Calculated properties

LC-ωPBE-D3(BJ)/SMD//B3LYP-D4 gives the aqueous reaction of HF with Si(NH2)2(OH)–NHSiH3 (a molecular model of silicon nitride) to cleave the Si–N linkage (explicit solvation by 6 further H2O, 1 mol dm⁻³ etchant, by an associative mechanism) (remark: this method missed its lab check) a free energy of the pre-reaction complex with respect to the isolated reactants at 25 °C of -6.9 kJ mol⁻¹, an activation free energy from the separated reactants to the first transition state (Si–O bond formation) at 25 °C of 15.8 kJ mol⁻¹, a Gibbs energy change from the separated reactants to the first intermediate (adduct) at 25 °C of -1.5 kJ mol⁻¹, a Gibbs free energy of the second transition state (H transfer) relative to the separated reactants at 25 °C of -0.9 kJ mol⁻¹, a G(INT2, adduct) − G(separated reactants) at 25 °C of -9.3 kJ mol⁻¹ and a G_rel of the 3rd TS (H transfer, T = 25 °C, zero at separated reactants) of -4.4 kJ mol⁻¹.

HSE06 on r²SCAN geometries gives an O atom (bonded to 1 In, 1 Ga and 1 Zn; 2.00 Å from the defect) at interstitial H (charge +1; as a hydroxyl; nearest metals Ga at 2.5 Å, In at 2.6 Å, In at 2.7 Å, Ga at 2.9 Å and Zn at 3.0 Å) in amorphous indium gallium zinc oxide with an atomic ratio of In:Ga:Zn = 1:1:2 (remark: such values missed their lab check; a learned potential made the glass; the sign means little, as η is near 1) a ¹⁷O quadrupolar coupling constant C_Q of 4.84 MHz.

rev-vdW-DF2//r²SCAN+rVV10 gives the reaction As (adatom) + P (top layer) → As (top layer) + P (adatom) (an adatom's exchange into the top layer) on bare InP(110) (slab model with a 1.47 nm² lateral cell) (remark: not checked against measurements) a reaction energy (negative = exothermic) of 0.13 eV.

PBEsol on rescaled r²SCAN geometries gives the O interstitial (O_i) in MoP (space group P-6m2) (at 1 bar O2, assuming no compound formation) (remark: not checked against measurements) a log10 of the equilibrium concentration of dissolved O in atoms per host atom at 100 °C of -9.6, a log10 of the equilibrium concentration of dissolved O in atoms per host atom at 400 °C of -7.6 and a log10 of the equilibrium concentration of dissolved O in atoms per host atom at 800 °C of -6.6.